First-principles data

optB88-vdW//rev-vdW-DF2 run on H-abstraction step Mo((CH₃)₃CN)2(N(CH₃)₂)2* → Mo(CH₃C(CH₂)(CH₃)N)((CH₃)₃CN)(N(CH₃)₂)2* + H* on Mo(321) with a NH precoverage of 9.0 per nm², 1.67 nm² cell (remark: the same calculation in rev-vdW-DF2 missed its lab check on clean surfaces' barriers; the barrier may be far too high, as the path may not begin at the reactant's lowest pose; the search may have missed a lower arrangement of the layer; any barrier to entering the layer is left out) finished: ETS relative to the gas-phase reactant = -0.09 eV
rev-vdW-DF2 run on the reaction CH3CH2I* → CH2CH2I* + H* on Ir(111) precovered with 11.6 F per nm², 1.03 nm² cell (remark: this method missed its lab check on clean surfaces' barriers; any barrier to entering the layer is left out) finished: ETS relative to the gas-phase reactant = -1.41 eV
RPBE//rev-vdW-DF2 run on reaction (CH₃)₃CNH₂* → CH₃C(CH₂)(CH₃)NH₂* + H* on Ru(0001) precovered with 0.6 p-cymene per nm², 1.59 nm² cell, cymene: p-cymene (remark: any barrier to entering the layer is left out) finished: ETS relative to the gas-phase reactant = 0.79 eV
RPBE//rev-vdW-DF2 run on HCOOH(a) → HCOO(a) + H(a) on Rh(111) precovered with 1.3 hexafluoroacetylacetonato ligands/nm², 1.57 nm² cell, hfac: hexafluoroacetylacetonate (remark: any barrier to entering the layer is left out) finished: ETS relative to the gas-phase reactant = 0.54 eV